Calculated properties

We ran r²SCAN on Rb3Np(PO4)2 (C2/m, #12) and found that its site-projected magnetic moment of Np is 3.46 μ_B.

When LaAuAl5 (P4/mmm, #123) is calculated with r²SCAN, the real part of the dielectric constant at a wavelength of 633 nm is 0.56 and the ε_2 at 633 nm is 21.

When Sr3Mg2Al4 (C2/m, #12) is calculated with r²SCAN, the first-neighbor distance r(Al–Al) is 2.74 Å, the distance between the nearest magnesium and aluminum atoms is 2.85 Å and the distance between the nearest strontium and aluminum atoms is 3.35 Å.

When SrMn(PO4)2 (P-1, #2) is calculated with r2SCAN+U, the site-projected magnetic moment of Mn is 2.64 μ_B.

We ran r²SCAN on Bi6ZnO8(SO4)2 (C2, #5) and found that its theoretical bandgap is 3.5 eV.

We ran r²SCAN on AgGa5Al4 (C2/m) and found that its per-atom electron population of the occupied Al(3p) states is 2.0 and its E_F-referenced center of mass of the occupied Al 3p partial DOS is -4.45 eV.

When Ir3In7 (Im-3m, #229) is calculated with r²SCAN, the density of states at the Fermi energy including spin-orbit interaction is 0.45 per eV per atom.

We ran r²SCAN on Y6Ag5Al (Cmmm, #65) and found that its unscreened Drude plasma frequency ħω_p is 3.16 eV, its unscreened plasma energy (minimum over polarisation directions) is 3.00 eV, its lowest plasmon frequency is 11.50 eV, its plasmonic FOM (−Re ε/Im ε) at 633 nm is 0.28, its solar absorptivity of the opaque material is 42 % and its daylight transmittance of a 10 nm film is 42 %.

We ran r2SCAN+U+rVV10 on Ag2CuPdCl6 (P1, #1) and found that its distance between the nearest copper and chlorine atoms is 2.23 Å, its distance between the nearest palladium and chlorine atoms is 2.30 Å and its distance between the nearest silver and chlorine atoms is 2.55 Å.

When KBC4O8 (Cmcm, #63) is calculated with r²SCAN, the V_zz(K) is 2.38 ×10²¹ V/m², the η of the EFG at K is 0.70, the magnitude of the K quadrupole coupling constant is 3.47 MHz, the highest-frequency K NQR line is 1.87 MHz, the V_zz(B) is -0.49 ×10²¹ V/m² and the η of the EFG at B is 0.24.

When K2SrI2Br2 (C2/m, #12) is calculated with r2SCAN+rVV10, the ΔE_f is -2.0 eV/atom.

When AgPb2US5 (Cmc2_1, #36) is calculated with r2SCAN+rVV10, the distance to the convex hull is 11 meV atom⁻¹, the cohesive energy is 4.34 eV/atom, the mass density is 6.91 g/cc and the ΔH_f (incl. SOC) is -0.878 eV/atom.

We ran r²SCAN on CaIrO3 (Cmcm) and found that its daylight transmittance of a 10 nm film is 89 %, its width of the hyperbolic region is 0.58 eV and its mean interband ε″ (800–2500 nm) is 7.0.

We ran r²SCAN on NaCuPtO4 (Imma, #74) and found that its a-axis electron effective mass is 3.1 mₑ, its electron effective mass along [010] is 28 mₑ and its effective mass of electrons along the crystallographic c axis is 46 mₑ.

We ran r²SCAN on Hf2ZrAu6 (C2/m, #12) and found that its Hf 5d contribution to N(E_F) in states per eV per Hf atom is 0.81, its Zr 4d contribution to N(E_F) in states per eV per Zr atom is 1.36 and its Au 5d contribution to N(E_F) in states per eV per Au atom is 0.091.

When Pa2Am4O11 (C2, #5) is calculated with r2SCAN shifted to the HSE06 gap, the theoretical energy difference ΔE (absorption onset minus band gap) is 0.04 eV, the lowest photon energy with direct absorption coefficient α_dir ≥ 10 μm⁻¹ is 2.22 eV, the direct absorption coefficient at 589 nm is 0.00 per μm and the ideal solar cell efficiency for a 0.5 μm thick absorber with direct absorption only is 18.7 %.